First-principles data

We ran DFT-PBEsol on TaSbO4F2 [I-42m] and found that its enthalpy of formation is -2.18 eV/atom.

When IrMoO₅ [No. 38] is calculated with DFT-PBE, the enthalpy of formation is -1.29 eV/atom.

When ZrTiSn2 [Pmn21] is calculated with PET-MAD-S 1.6 (machine-learned potential), the enthalpy of formation is -0.35 eV/atom.

We ran PET-MAD-S 1.6+D3(BJ) (machine-learned potential) on Al₄As₃Sb [No. 160] and found that its enthalpy of formation is -0.47 eV/atom.

As measured, KCl (sylvite, Fm-3m) has a formation enthalpy of -435.9 kJ/mol (298 K). When B2 potassium chloride is calculated with DFT-r2SCAN (remark: doubtful: it includes the strain energy of another functional's geometry), the enthalpy of formation is -2.17 eV/atom.

We ran DFT-PBEsol on CoIr3 [Pm-3m] and found that its enthalpy of formation is 0.04 eV/atom.

We ran AM05 on K₄PbO₄ [No. 2] and found that its enthalpy of formation is -1.38 eV/atom.

When LuTaO₄ (lutetium tantalate) [No. 13] is calculated with DFT-r2SCAN (remark: doubtful: it includes the strain energy of another functional's geometry), the enthalpy of formation is -3.62 eV/atom.